r²SCAN run on Hf2 O1 Ti1 in No. 9 finished: theoretical band gap E_g = 0.00 eV
GGA-PBEsol run on Zr2FeN in P63/mmc finished: cell volume per atom = 14.3 A^3/atom
non-SCC DFTB (tight binding) run on beta-cristobalite SiO2 in No. 122, biaxial ε_∥ = -1.2%, (100) plane finished: strain energy = 1.476 meV atom⁻¹, average of the two in-plane principal stresses (tension taken as positive) = -1.407 GPa
r²SCAN run on Zr4CoPdP2 in Pm finished: N(E) within ~0.2 eV of E_F = 0.632 states/eV per atom
PBEsol+SOC run on Mn1 O4 Rb3 in No. 121, at a pressure of 2 GPa finished: largest atomic spin magnetic moment = 1.570 μB, maximum absolute site-resolved orbital moment m_orb = 0.033 μB
GGA-PBEsol run on Zr3W3C5 in Cm, -1% biaxial strain in the (001) plane finished: N(E) within ~0.4 eV of E_F = 0.361 states/eV per atom, strain energy = 3.939 meV atom⁻¹, average of the two in-plane principal stresses (tension taken as positive) = -4.808 GPa
HSE run on Ga12 Y1 in No. 225 finished: N(E) within ~0.4 eV of E_F = 0.140 states/eV per atom
GGA-PBEsol run on Ni1 Sb1 Sn1 in No. 166 finished: D_calc = 8.093 g/cm3, ⟨d_NN⟩ = 2.662 Å, unit cell dimension a = 4.489 Å, lattice parameter c = 21.11 Å, Ni-site bond length averaged over the 8 nearest neighbours = 2.713 Å